Relaxed structures from a DFT study of these cases:
- N on O's site with added H near the interface of amorphous Al2O3 on amorphous InGa3Zn2O8
- N on O's site near the interface of amorphous Al2O3 on amorphous InGa3Zn2O8

They can include metastable forms and reference structures, such as a clean host or a free molecule. Learned potentials proposed many of the starting structures, and made any amorphous part.

A periodic cell (Al52Ga30In10NO157Zn20, charge +5), relaxed in r2SCAN:
270
Lattice="11 0 0 0 11 0 0 0 25.3497" pbc="T T T"
Ga 8.491 4.002 0.08
In 2.574 3.595 0.217
Ga 5.316 5.056 0.282
Zn 3.802 0.763 0.778
O 7.625 9.047 0.908
O 9.041 5.555 0.973
Ga 9.449 9.086 1.043
Zn 8.149 1.089 1.12
O 5.888 3.267 1.106
O 3.659 5.363 1.145
O 6.196 6.587 1.078
Ga 3.12 7.133 1.071
O 1.402 7.789 1.204
In 0.036 6.179 1.294
O 9.062 2.836 1.449
Zn 0.048 2.695 1.464
O 3.102 2.373 1.788
Zn 1.289 10.401 1.841
O 9.403 10.748 1.881
O 3.198 10.403 1.975
O 6.685 0.727 2.351
O 9.873 7.812 2.352
O 0.701 1.198 2.541
O 0.235 4.418 2.517
O 4.132 7.774 2.513
Zn 8.378 6.496 2.604
Ga 5.969 2.4 2.709
Ga 5.699 6.888 2.883
In 7.19 9.843 3.107
Zn 9.205 3.67 3.188
Ga 3.836 9.439 3.336
Ga 2.337 1.826 3.359
Ga 10.212 0.383 3.485
O 7.172 7.794 3.457
O 0.455 9.898 3.709
O 5.792 5.309 3.792
O 7.282 2.959 3.927
O 1.047 6.781 3.922
Ga 10.849 8.138 3.875
O 4.584 2.514 3.963
Zn 4.175 4.402 4.029
Ga 1.008 4.891 4.126
O 8.875 5.33 4.13
O 5.384 9.851 4.237
O 9.741 1.997 4.339
O 1.574 3.031 4.496
O 2.97 0.521 4.576
O 8.601 10.757 4.565
Ga 7.892 1.557 5.044
O 2.788 5.215 4.98
O 3.127 8.802 4.976
Zn 1.763 10.152 5.238
In 7.217 4.68 5.253
Ga 4.531 1.224 5.352
Zn 2.457 7.067 5.436
O 9.846 8.029 5.373
O 0.134 4.781 5.846
Zn 9.746 6.175 5.839
O 6.283 0.964 5.882
Zn 10.299 3.028 5.907
Ga 5.007 8.902 5.86
O 5.093 7.149 6.284
O 8.322 2.917 6.377
In 2.197 3.716 6.378
In 9.006 9.636 6.401
O 6.954 9.136 6.641
O 3.688 2.249 6.736
O 5.205 4.415 6.68
O 0.576 10.118 6.749
O 8.055 5.768 6.894
O 4.568 10.252 7.136
Zn 6.759 7.248 7.234
O 1.561 7.272 7.205
O 0.726 2.482 7.284
Ga 6.431 10.754 7.494
Zn 1.265 0.643 7.591
O 8.315 0.2 7.749
N 4.758 4.857 7.719
O 3.478 5.022 7.78
Ga 0.568 8.618 7.918
O 9.742 8.472 8.02
In 7.906 2.22 8.294
Ga 4.181 1.754 8.406
O 5.95 1.342 8.605
Zn 2.699 6.767 8.618
O 2.895 0.451 8.773
Zn 8.438 5.288 8.786
Ga 0.134 2.747 9.048
Ga 3.969 9.838 8.984
O 9.488 3.475 9.131
O 4.022 8.013 9.079
O 7.331 7.221 9.192
O 10.999 0.897 9.292
O 7.107 3.898 9.563
Ga 9.011 7.953 9.592
O 5.792 9.953 9.581
Ga 5.41 4.388 9.747
O 1.018 9.083 9.664
O 4.133 3.053 9.753
O 1.392 3.831 9.813
O 9.715 6.282 9.957
Ga 9.618 0.109 10.259
In 5.714 7.93 10.31
Zn 1.563 10.94 10.257
O 8.158 1.257 10.391
Zn 6.272 0.547 10.535
O 1.923 6.516 10.476
O 4.948 5.866 10.627
O 9.104 9.402 10.731
Ga 2.686 3.087 10.939
In 0.177 5.255 10.927
O 3.147 9.805 10.948
Ga 1.907 8.372 11.24
In 8.556 3.123 11.26
O 2.209 1.438 11.471
Ga 3.376 5.984 11.56
O 10.755 0.007 11.819
O 10.533 3.332 11.813
O 5.274 1.113 12.057
O 3.167 4.297 12.223
O 8.218 4.887 12.268
O 6.178 7.862 12.287
Zn 3.696 0.056 12.361
Zn 7.739 6.674 12.524
O 3.162 7.506 12.531
O 0.503 8.215 12.575
Ga 9.967 9.38 12.551
Ga 0.999 0.956 12.831
O 0.395 5.409 13.015
O 8.574 8.313 13.193
O 8.239 1.804 13.383
Ga 6.34 1.619 13.492
O 6.241 3.539 13.503
Al 10.844 3.799 13.546
O 2.155 10.744 13.564
Zn 4.488 4.283 13.693
Ga 6.843 8.909 13.664
Al 0.633 6.91 13.847
O 0.82 2.357 13.945
Al 7.814 4.286 13.899
O 6.483 10.642 14.062
Al 3.545 7.421 14.263
O 9.948 10.336 14.267
O 4.691 6.102 14.418
O 9.404 3.855 14.584
O 7.587 5.869 14.718
Ga 9.24 1.009 14.781
O 2.084 6.533 14.826
O 10.416 7.295 15.023
O 3.511 9.041 14.988
O 6.265 8.034 15.202
O 5.588 1.708 15.293
O 3.432 3.729 15.294
Al 2.258 10.364 15.309
Al 10.201 9.057 15.506
O 0.718 4.115 15.739
Al 5.924 6.273 15.691
Al 6.356 0.205 15.752
Al 1.189 2.321 15.781
Al 2.272 5.009 15.751
Al 8.87 6.671 15.786
O 2.346 1.022 15.958
O 8.074 0.421 16.128
O 10.42 1.846 16.07
O 0.775 9.625 16.058
Al 4.818 3.059 16.21
O 8.703 8.464 16.205
Al 9.88 3.635 16.416
O 5.893 4.505 16.467
Al 4.241 9.065 16.622
O 5.76 9.918 16.74
O 9.191 5.271 16.847
Al 7.031 8.567 16.764
O 8.165 2.99 16.991
O 4.349 7.368 16.992
O 7.115 6.635 17.14
Al 7.484 4.612 17.325
O 3.01 10.12 17.292
O 2.565 5.274 17.459
Al 8.205 1.365 17.636
O 4.376 2.171 17.648
O 1.616 2.563 17.738
Al 2.82 1.036 17.829
Al 1.232 9.579 17.825
Al 3.068 6.864 18.1
O 1.653 7.905 18.206
O 6.694 0.77 18.35
O 10.453 3.5 18.303
Al 1.357 4.307 18.426
O 7.254 8.778 18.492
O 10.544 9.146 18.511
O 1.19 0.225 18.619
Al 0.122 1.81 18.641
O 9.546 0.854 18.675
O 0.341 5.709 18.808
Al 7.546 7.049 18.91
Al 5.242 1.667 19.138
O 7.765 4.777 19.073
Al 9.664 5.075 19.131
Al 0.012 7.461 19.095
O 9.243 6.882 19.199
Al 6.609 10.212 19.401
O 3.631 0.851 19.548
Al 9.65 10.264 19.539
O 3.68 6.799 19.737
O 5.064 9.331 19.788
O 6.192 6.516 19.904
O 2.247 4.219 20.033
O 6.047 3.013 20.094
O 0.777 1.913 20.338
Al 6.389 4.805 20.388
O 8.114 10.102 20.411
Al 1.279 0.181 20.597
O 5.859 0.533 20.61
Al 5.128 7.773 20.672
O 2.405 9.793 20.747
Al 4.099 10.506 20.704
Al 3.193 5.53 20.811
O 0.435 7.51 20.816
O 9.956 4.753 20.903
O 10.709 10.447 20.916
Al 1.674 3.064 21.26
Al 6.644 1.901 21.391
O 4.708 4.847 21.46
Al 2.002 8.134 21.625
Al 0.346 5.834 21.675
O 6.472 8.192 21.85
O 8.346 2.182 21.893
O 7.387 4.906 21.918
O 2.105 6.243 21.958
O 3.862 8.061 21.987
Al 7.736 9.341 21.974
O 3.172 2.515 22.079
Al 8.897 3.928 22.055
O 0.858 4.025 22.429
O 1.415 0.553 22.545
Al 4.477 3.557 22.631
O 9.293 8.837 22.633
Al 10.716 9.949 22.592
O 4.291 10.825 22.567
O 5.83 2.455 22.839
Al 3.062 0.994 23.008
O 7.285 10.801 23.003
O 1.055 8.836 23.063
O 10.518 6.098 23.234
Al 6.855 5.807 23.349
Al 8.534 1.099 23.361
O 10.102 0.341 23.628
Al 4.396 7.846 23.623
Al 9.543 7.444 23.693
O 9.395 3.863 23.769
Al 5.649 10.623 23.764
Al 0.113 4.294 23.969
O 5.293 6.359 23.962
O 7.862 7.057 24.117
Al 0.798 0.897 24.32
O 4.348 3.732 24.398
O 5.569 8.969 24.424
O 2.619 1.359 24.639
O 6.87 4.433 24.561
O 7.769 1.883 24.74
Al 6.026 2.532 24.715
O 3.031 7.975 24.733
O 0.44 2.589 24.909
Al 1.274 8.639 24.85
O 5.327 0.866 24.956
O 10.372 8.195 25.064
O 1.109 5.062 25.206
Al 6.737 7.884 25.284
O 0.96 10.359 25.313

A periodic cell (Al52Ga30In10NO157Zn20, charge +4, net moment 1 μB), relaxed in r2SCAN:
270
Lattice="11 0 0 0 11 0 0 0 25.3497" pbc="T T T"
Ga 8.481 4.044 0.092
In 2.581 3.619 0.232
Ga 5.311 5.079 0.273
Zn 3.794 0.772 0.773
O 7.625 9.084 0.903
O 9.039 5.586 0.992
Ga 9.45 9.113 1.049
Zn 8.131 1.122 1.133
O 5.881 3.287 1.101
O 3.646 5.397 1.087
O 6.178 6.618 1.068
Ga 3.12 7.167 1.079
O 1.39 7.79 1.195
In 0.042 6.179 1.345
O 9.049 2.867 1.447
Zn 0.037 2.709 1.472
O 3.11 2.373 1.784
Zn 1.302 10.45 1.84
O 3.209 10.348 1.893
O 9.402 10.782 1.876
O 6.662 0.761 2.356
O 9.864 7.839 2.358
O 0.237 4.41 2.547
O 4.117 7.786 2.534
O 0.716 1.228 2.552
Zn 8.373 6.519 2.64
Ga 5.939 2.445 2.718
Ga 5.685 6.899 2.884
In 7.18 9.875 3.107
Zn 9.179 3.69 3.198
Ga 3.821 9.481 3.329
Ga 2.354 1.888 3.38
O 7.152 7.829 3.445
Ga 10.216 0.401 3.48
O 5.835 5.31 3.749
O 0.456 9.92 3.699
O 7.269 2.969 3.929
O 1.038 6.783 3.888
Ga 10.86 8.157 3.874
O 4.564 2.546 3.992
O 8.849 5.34 4.148
Ga 1.02 4.892 4.156
O 5.372 9.899 4.23
O 9.737 2.011 4.318
Zn 4.286 4.445 4.314
O 2.997 0.498 4.495
O 1.572 3.032 4.559
O 8.603 10.767 4.566
Ga 7.889 1.566 5.031
O 2.762 5.242 5
O 3.109 8.838 4.958
Zn 1.755 10.19 5.232
Ga 4.532 1.216 5.343
In 7.19 4.673 5.301
Zn 2.479 7.095 5.424
O 9.857 8.047 5.369
Zn 9.742 6.189 5.827
Ga 4.994 8.937 5.84
O 6.287 0.97 5.887
Zn 10.335 3.025 5.887
O 0.125 4.8 5.86
O 5.053 7.185 6.219
O 8.349 2.916 6.356
In 2.221 3.752 6.45
In 9.007 9.635 6.41
O 5.289 4.282 6.538
O 6.953 9.138 6.632
O 3.592 2.13 6.728
O 0.602 10.151 6.763
O 8.06 5.813 6.883
Zn 6.7 7.24 7.206
O 1.594 7.315 7.192
O 4.572 10.253 7.151
O 0.725 2.483 7.285
Ga 6.434 10.748 7.496
Zn 1.346 0.672 7.576
N 4.877 4.813 7.648
O 3.504 4.977 7.73
O 8.316 0.194 7.764
Ga 0.603 8.639 7.927
O 9.774 8.478 8.022
In 7.895 2.222 8.25
Ga 4.188 1.752 8.392
Zn 2.851 6.709 8.474
O 5.957 1.335 8.602
Zn 8.438 5.33 8.74
O 2.914 0.44 8.81
Ga 0.137 2.734 9.044
Ga 3.987 9.837 9.009
O 9.499 3.49 9.062
O 4.036 8.017 9.106
O 7.345 7.249 9.16
O 0.002 0.896 9.312
O 7.114 3.92 9.495
Ga 5.379 4.4 9.537
Ga 9.024 7.966 9.589
O 5.807 9.95 9.607
O 1.004 9.099 9.683
O 4.159 3.01 9.763
O 1.409 3.814 9.792
O 9.693 6.275 9.982
Ga 9.616 0.138 10.289
In 5.744 7.909 10.313
Zn 1.563 10.941 10.265
O 8.156 1.29 10.425
O 1.964 6.522 10.406
Zn 6.275 0.565 10.536
O 4.983 5.831 10.561
O 9.109 9.416 10.737
Ga 2.711 3.075 10.918
In 0.241 5.283 10.861
O 3.148 9.796 10.963
In 8.543 3.247 11.088
Ga 1.927 8.347 11.204
O 2.206 1.44 11.482
Ga 3.415 5.974 11.486
O 10.512 3.328 11.736
O 10.729 0.032 11.863
O 5.273 1.067 12.082
O 3.147 4.31 12.195
O 8.193 4.811 12.319
O 6.181 7.819 12.3
Zn 3.676 0.042 12.371
O 3.171 7.466 12.511
Ga 9.972 9.364 12.548
Zn 7.705 6.588 12.613
O 0.521 8.212 12.561
Ga 0.996 0.987 12.844
O 0.415 5.405 12.96
O 8.591 8.266 13.185
Al 10.817 3.803 13.441
Ga 6.296 1.618 13.52
O 6.166 3.519 13.542
O 8.185 1.986 13.616
O 2.134 10.763 13.582
Zn 4.431 4.274 13.678
Ga 6.871 8.887 13.652
Al 0.651 6.893 13.816
O 0.838 2.424 13.937
Al 7.843 4.076 13.92
O 6.569 10.631 14.062
Al 3.55 7.407 14.248
O 9.904 10.323 14.28
O 4.675 6.075 14.437
O 9.505 3.937 14.607
O 7.597 5.761 14.72
Ga 9.246 1.003 14.845
O 2.086 6.522 14.822
O 10.432 7.27 14.995
O 3.503 9.034 14.974
O 6.289 7.979 15.173
O 5.562 1.646 15.319
O 3.408 3.705 15.311
Al 2.246 10.364 15.319
Al 10.186 9.026 15.5
Al 5.969 6.203 15.642
Al 8.901 6.609 15.739
Al 6.39 0.17 15.758
Al 1.215 2.354 15.782
Al 2.295 5.025 15.787
O 0.758 4.13 15.893
O 2.336 1.027 15.963
O 10.451 1.853 16.076
O 0.757 9.615 16.057
O 8.096 0.383 16.181
Al 4.81 3.03 16.207
O 8.703 8.392 16.199
Al 9.924 3.651 16.427
O 5.894 4.46 16.465
Al 4.228 9.064 16.614
O 5.769 9.875 16.714
Al 7.021 8.501 16.753
O 9.195 5.268 16.878
O 8.181 2.979 16.973
O 4.331 7.394 17.023
O 7.08 6.592 17.146
Al 7.484 4.597 17.323
O 2.996 10.123 17.277
O 2.605 5.284 17.494
Al 8.2 1.367 17.66
O 4.368 2.161 17.659
Al 2.811 1.035 17.838
O 1.627 2.546 17.78
Al 1.213 9.575 17.825
Al 3.068 6.883 18.125
O 1.642 7.911 18.222
O 6.681 0.757 18.349
O 10.448 3.487 18.328
Al 1.351 4.309 18.402
O 7.243 8.752 18.482
O 10.525 9.138 18.511
O 1.18 0.21 18.632
O 9.541 0.856 18.696
Al 0.124 1.807 18.656
O 0.326 5.711 18.774
Al 7.534 7.025 18.908
Al 5.234 1.653 19.144
O 7.758 4.759 19.076
Al 9.66 5.069 19.131
Al 10.998 7.453 19.098
O 9.229 6.873 19.224
Al 6.603 10.191 19.39
Al 9.645 10.258 19.543
O 3.625 0.835 19.554
O 3.663 6.812 19.768
O 5.06 9.322 19.795
O 6.176 6.5 19.903
O 2.212 4.233 20.042
O 6.043 3 20.094
O 0.768 1.9 20.356
Al 6.378 4.793 20.387
O 8.104 10.086 20.404
Al 1.272 0.172 20.608
O 5.857 0.522 20.611
Al 5.12 7.762 20.678
Al 4.094 10.496 20.713
Al 3.177 5.526 20.821
O 0.44 7.491 20.816
O 2.4 9.786 20.756
O 9.957 4.75 20.909
O 10.702 10.434 20.921
Al 1.657 3.067 21.264
Al 6.64 1.891 21.393
O 4.695 4.833 21.45
Al 2 8.129 21.634
Al 0.344 5.828 21.696
O 6.476 8.169 21.849
O 8.341 2.183 21.895
O 7.378 4.91 21.916
O 2.105 6.24 21.985
O 3.861 8.073 21.996
Al 7.728 9.332 21.971
O 3.161 2.513 22.073
Al 8.888 3.934 22.06
O 0.85 4.022 22.446
O 1.407 0.544 22.552
Al 4.469 3.552 22.629
O 9.284 8.833 22.631
Al 10.706 9.945 22.6
O 4.283 10.83 22.571
O 5.826 2.455 22.835
Al 3.051 0.997 23.012
O 7.276 10.801 22.995
O 1.045 8.832 23.066
O 10.51 6.103 23.246
Al 6.845 5.828 23.339
Al 8.524 1.101 23.366
O 10.09 0.34 23.625
Al 4.389 7.853 23.632
Al 9.539 7.449 23.706
O 9.378 3.874 23.776
Al 5.643 10.631 23.766
O 5.274 6.356 23.94
Al 0.1 4.278 23.988
O 7.854 7.068 24.123
Al 0.785 0.902 24.323
O 4.346 3.726 24.392
O 5.572 8.975 24.419
O 2.605 1.376 24.637
O 6.867 4.454 24.558
O 7.755 1.883 24.739
Al 6.017 2.543 24.717
O 3.027 8.007 24.737
O 0.41 2.582 24.912
Al 1.263 8.65 24.858
O 5.318 0.875 24.952
O 10.36 8.226 25.062
O 1.079 5.048 25.233
Al 6.744 7.909 25.294
O 0.946 10.372 25.316

A periodic cell (Al52Ga30In10NO157Zn20, charge +3), relaxed in r2SCAN:
270
Lattice="11 0 0 0 11 0 0 0 25.3497" pbc="T T T"
Ga 8.489 4.096 0.118
In 2.586 3.615 0.263
Ga 5.307 5.069 0.298
Zn 3.792 0.793 0.79
O 7.585 9.109 0.891
O 9.07 5.625 1.006
Ga 3.084 7.173 1.039
Ga 9.419 9.144 1.036
Zn 8.101 1.157 1.135
O 5.859 3.285 1.106
O 3.628 5.41 1.06
O 6.196 6.597 1.073
O 1.353 7.801 1.133
Zn 0.011 2.637 1.448
O 9.016 2.885 1.442
In 0.076 6.126 1.495
O 3.102 2.372 1.82
Zn 1.3 10.454 1.824
O 3.202 10.358 1.884
O 9.384 10.819 1.852
O 6.614 0.773 2.316
O 4.138 7.793 2.45
O 9.778 7.906 2.358
O 0.719 1.206 2.578
O 0.202 4.239 2.596
Ga 5.926 2.466 2.743
Zn 8.35 6.54 2.658
Ga 5.654 6.857 2.894
In 7.152 9.883 3.038
Zn 9.222 3.671 3.223
Ga 3.802 9.44 3.289
Ga 2.333 1.903 3.423
Ga 10.205 0.362 3.479
O 0.842 6.618 3.525
O 7.092 7.844 3.452
O 5.819 5.25 3.704
O 0.436 9.879 3.661
Ga 10.865 8.111 3.836
O 7.3 2.921 3.928
O 4.573 2.549 4.039
O 8.81 5.333 4.146
Ga 1.033 4.87 4.169
O 5.341 9.986 4.171
O 9.753 1.954 4.346
O 2.949 0.514 4.548
Zn 4.339 4.438 4.529
O 8.571 10.713 4.548
O 1.625 3.058 4.642
O 3.057 8.792 4.856
O 2.746 5.324 4.994
Ga 7.907 1.531 5.055
Zn 1.723 10.089 5.182
Ga 4.535 1.179 5.336
In 7.174 4.607 5.312
O 9.953 8.028 5.392
Zn 9.701 6.165 5.814
Zn 2.987 7.074 5.769
Ga 5.103 9.035 5.771
O 6.289 0.948 5.9
Zn 10.408 2.992 5.88
O 0.123 4.819 5.867
O 4.976 7.249 5.947
O 8.4 2.89 6.353
In 8.914 9.543 6.381
In 2.254 3.892 6.536
O 5.375 4.197 6.548
O 6.877 9.051 6.675
O 3.503 2.065 6.756
O 0.798 10.286 6.829
O 8.021 5.825 6.869
O 4.564 10.275 7.103
Zn 1.825 0.831 7.231
Zn 6.43 7.023 7.234
O 1.668 7.405 7.238
O 0.796 2.51 7.284
Ga 6.433 10.727 7.539
N 5.062 5.067 7.626
O 8.293 0.163 7.71
O 3.579 5.176 7.673
Ga 0.665 8.76 7.919
O 9.828 8.562 8.018
In 7.929 2.213 8.238
Ga 4.257 1.822 8.403
O 5.996 1.358 8.609
Zn 2.799 6.723 8.61
Zn 8.438 5.335 8.71
O 3.029 0.469 8.848
Ga 0.162 2.677 9.015
O 9.535 3.482 9.042
O 4.136 8.02 8.992
Ga 4.022 9.841 8.992
O 7.357 7.251 9.139
O 10.983 0.89 9.372
Ga 5.389 4.465 9.434
O 7.135 3.931 9.498
Ga 9.043 7.979 9.546
O 5.852 9.972 9.564
O 1.011 9.113 9.727
O 4.171 3.07 9.752
O 1.406 3.807 9.788
O 9.709 6.282 9.954
Zn 1.587 10.972 10.139
Ga 9.625 0.14 10.341
In 5.769 7.916 10.298
O 8.159 1.292 10.428
Zn 6.289 0.582 10.534
O 1.977 6.535 10.458
O 5 5.846 10.575
O 9.116 9.401 10.748
In 0.24 5.269 10.847
Ga 2.722 3.082 10.903
O 3.199 9.763 10.943
In 8.551 3.273 11.042
Ga 1.926 8.376 11.245
O 2.21 1.433 11.455
Ga 3.449 5.98 11.521
O 10.505 3.332 11.742
O 10.662 0.05 11.945
O 5.279 1.058 12.083
O 3.142 4.306 12.202
Zn 3.668 0.04 12.333
O 8.192 4.8 12.328
O 6.184 7.824 12.292
O 3.17 7.468 12.55
Zn 7.698 6.575 12.582
O 0.526 8.226 12.595
Ga 9.959 9.354 12.57
Ga 0.997 0.996 12.814
O 0.416 5.408 12.956
O 8.591 8.235 13.199
Al 10.818 3.804 13.437
Ga 6.294 1.608 13.525
O 6.16 3.508 13.56
O 2.133 10.768 13.567
O 8.176 1.986 13.659
Zn 4.423 4.255 13.679
Ga 6.875 8.871 13.655
Al 0.659 6.888 13.823
O 0.846 2.425 13.932
Al 7.848 4.048 13.92
O 6.58 10.617 14.067
Al 3.551 7.402 14.282
O 9.874 10.29 14.321
O 4.666 6.057 14.449
O 9.513 3.942 14.612
O 7.595 5.736 14.728
O 2.085 6.513 14.844
Ga 9.243 0.982 14.857
O 10.441 7.255 15.01
O 3.489 9.039 14.995
O 6.282 7.957 15.17
O 5.551 1.625 15.324
O 3.401 3.69 15.319
Al 2.23 10.365 15.302
Al 10.183 9.004 15.529
Al 5.98 6.175 15.63
Al 8.907 6.586 15.726
Al 6.39 0.155 15.76
Al 1.211 2.348 15.776
Al 2.295 5.013 15.799
O 0.756 4.124 15.907
O 2.325 1.016 15.968
O 10.449 1.847 16.076
O 0.757 9.609 16.068
O 8.091 0.371 16.198
Al 4.805 3.012 16.209
O 8.694 8.357 16.211
Al 9.921 3.645 16.431
O 5.888 4.44 16.47
Al 4.21 9.074 16.637
O 5.764 9.86 16.712
Al 7.006 8.475 16.753
O 9.186 5.261 16.885
O 8.178 2.973 16.98
O 4.304 7.402 17.029
O 7.053 6.573 17.155
Al 7.477 4.591 17.329
O 2.991 10.131 17.314
O 2.6 5.275 17.505
Al 8.189 1.363 17.668
O 4.358 2.152 17.664
O 1.622 2.542 17.789
Al 1.211 9.58 17.839
Al 2.799 1.03 17.85
Al 3.049 6.88 18.128
O 1.627 7.91 18.227
O 6.666 0.753 18.349
O 10.441 3.484 18.336
Al 1.338 4.304 18.408
O 7.225 8.74 18.481
O 10.514 9.138 18.513
O 1.164 0.214 18.646
O 9.531 0.859 18.704
Al 0.118 1.806 18.666
O 0.312 5.71 18.766
Al 7.522 7.015 18.909
O 7.753 4.756 19.083
Al 9.653 5.067 19.142
Al 10.986 7.45 19.101
Al 5.222 1.651 19.152
O 9.217 6.871 19.23
Al 6.59 10.187 19.385
Al 9.64 10.261 19.547
O 3.613 0.844 19.57
O 3.647 6.81 19.767
O 5.042 9.327 19.787
O 6.161 6.496 19.898
O 6.036 3.001 20.093
O 2.189 4.237 20.054
O 0.752 1.909 20.366
Al 6.367 4.793 20.393
O 8.093 10.084 20.395
Al 1.262 0.183 20.64
O 5.853 0.523 20.613
Al 5.103 7.761 20.666
Al 4.078 10.495 20.72
Al 3.164 5.526 20.824
O 0.435 7.482 20.816
O 2.384 9.787 20.751
O 9.95 4.756 20.923
O 10.691 10.433 20.931
Al 1.643 3.069 21.285
Al 6.633 1.894 21.396
O 4.689 4.844 21.445
Al 1.991 8.134 21.63
Al 0.339 5.83 21.724
O 6.45 8.17 21.834
O 8.336 2.184 21.897
O 7.367 4.911 21.922
O 2.102 6.244 21.994
O 3.85 8.082 21.983
Al 7.705 9.323 21.958
O 3.167 2.542 22.074
Al 8.879 3.936 22.074
O 1.434 0.588 22.539
O 0.839 4.029 22.47
Al 4.47 3.574 22.639
O 9.252 8.785 22.59
Al 10.654 9.898 22.596
O 4.274 10.839 22.57
O 5.822 2.47 22.832
Al 3.071 1.034 23.026
O 1.032 8.844 23.045
O 7.266 10.789 22.984
O 10.521 6.119 23.275
Al 8.517 1.086 23.362
Al 6.836 5.82 23.354
O 10.082 0.314 23.596
Al 4.38 7.851 23.618
Al 9.52 7.446 23.729
O 9.36 3.905 23.786
Al 5.634 10.629 23.767
O 5.264 6.356 23.933
Al 0.089 4.269 24.022
O 7.837 7.067 24.133
Al 0.781 0.902 24.294
O 4.349 3.732 24.399
O 5.559 8.971 24.41
O 2.599 1.426 24.644
O 6.868 4.455 24.574
O 7.738 1.863 24.72
Al 6.018 2.545 24.72
O 3.009 8.015 24.7
Al 1.238 8.666 24.839
O 5.293 0.883 24.933
O 0.352 2.552 24.889
O 10.32 8.338 25.012
O 1.051 5.008 25.298
Al 6.721 7.904 25.303
O 0.975 10.397 25.291
